gas-phase abstraction Mo((CH3)3CN)2Cl2 + OH → Mo(CH3C(CH2)(CH3)N)((CH3)3CN)Cl2 + H2O by ωB97X-D3(BJ) → r(C–H) of the reacting bond in the first reactant 1.10 angstrom, C-H Mayer BO (reacting bond, reactant 1) 0.97, q_Hirshfeld(Mo) in the first reactant 0.70 e, Hirshfeld charge of the reaction-site C atom in the first reactant -0.11 e
the gas-phase abstraction Al(CH3CH(CH3)O)(CH3)2 + F → Al(CH3CH(CH2)O)(CH3)2 + HF by ωB97X-D3(BJ) → r(C–H) of the reacting bond in the first reactant 1.10 angstrom, C-H Mayer BO (reacting bond, reactant 1) 0.97, q_Hirshfeld(Al) in the first reactant 0.61 e, Hirshfeld charge of the reaction-site C atom in the first reactant -0.12 e
transition state of the gas-phase abstraction Rh(Me-amd)(CO)2 + CH3 → Rh(CH3NC(CH3)NCH2)(CO)2 + CH4, doublet path; Me-amd: N,N'-dimethylacetamidinate by ωB97X-D3(BJ) → r(C–H) for the bond being broken 1.27 angstrom, Mayer bond order of the scissile carbon–hydrogen bond 0.61, d(C–H) of the forming bond 1.46 angstrom, MBO of the forming C–H bond 0.43